Calculated properties

With PBEsol, we obtain for wurtzite AlN with Zn on 33.3% of the cation sites and Ta on 16.7% of the cation sites (stress-free, one quasi-random Al24Zn16Ta8N48 cell) (remark: the same calculation in r2SCAN+rVV10 missed its lab check) an ordinary component of the high-frequency dielectric tensor, E ⊥ c of 6.21 and an electronic contribution-only relative permittivity ε_∞,33, 3 ∥ c of 6.78.
With r2SCAN ΔSCF on r2SCAN+rVV10 geometries, we obtain for a C atom (bonded to 3 H and C; one of 3 alike) of intact adsorbed NEt3 on HfO2(-111) (monoclinic, hydroxylated, 2.3 terminal OH nm⁻² + 2.3 bridging OH nm⁻²) (coverage 0.76 per nm²) (remark: not checked against measurements) a core-level C 1s binding-energy shift (relative to C bonded to 3 H and C in gaseous NEt3) of -0.08 eV, an initial-state part of the C 1s shift (relative to C bonded to 3 H and C in gaseous NEt3) of 0.85 eV and a final-state (screening) part of the C 1s shift (relative to C bonded to 3 H and C in gaseous NEt3) of -0.93 eV.